Computed values

Task: estimate the r2SCAN result for orthorhombic Li3BrCl2 (space group Fdd2).
Answer: Vzz(Br) -0.87 ×10²¹ V/m², η of the EFG at Br 0.20, magnitude of the Br quadrupole coupling constant 6.52 MHz and highest NQR transition frequency for Br 3.28 MHz

Q: What does r2SCAN give for tetragonal Rh4CuAl5 (space group P4/mmm)?
A: The 450 nm reflectance is 44 %, the 550 nm reflectance is 52 %, the 633 nm reflectance is 57 % and the 650 nm reflectance is 58 %.

Task: estimate the r2SCAN result for K4U3TiN8 (space group C2).
Answer: n(K 3p) per atom summed over filled states 6.0, DOS-weighted average of E − E_VBM over occupied K 3p states -15.02 eV, n(U 6d) per atom summed over filled states 1.8, DOS-weighted average of E − E_VBM over occupied U 6d states -3.62 eV, n(U 5f) per atom summed over filled states 2.6 and DOS-weighted average of E − E_VBM over occupied U 5f states -1.82 eV

Task: estimate the r2SCAN result for tetragonal Ti2RuGa2 (space group P4/mbm).
Answer: n(Ti 3d) per atom summed over filled states 2.9, occupied Ti 3d band center relative to the Fermi level -1.99 eV, n(Ru 4d) per atom summed over filled states 7.3, occupied Ru 4d band center relative to the Fermi level -2.51 eV, n(Ga 4s) per atom summed over filled states 1.1 and occupied Ga 4s band center relative to the Fermi level -7.37 eV